Calculated properties

## (10-10)-oriented LuAgSn surface (P-62m), terminated by half a plane of LuAgSn over Ag
r2SCAN meta-GGA results
tensile surface stress averaged over directions: 0.4 N/m

## C3H6BiN9O (P21/c)
HSE06 hybrid DFT results
theoretical layer band gap: 3.66 eV